Calculated properties

A thin film exposing the (11-20) face of W2Al (~13 Å slab cut parallel to the {110} planes of the cubic parent structure) was studied in r2SCAN meta-GGA, where its DOS within ~0.2 eV of EF equals 0.600 states/eV per atom.